First-principles data

crystal; case; theory; remark; d(C–H) [Å]; d(C–In) [Å]; height along the surface normal, measured from the adsorbate-free slab's topmost heavy atom [Å]
β-Si3N4(0001) with 6.0 OH and 6.0 NH per nm²; "C atom (bonded to 3 H and In; one of 3 alike) of intact adsorbed InMe3, coverage 0.67 per nm²"; r2SCAN+rVV10; the surface is metastable, as it has a lower form; 1.09; 2.17; 2.2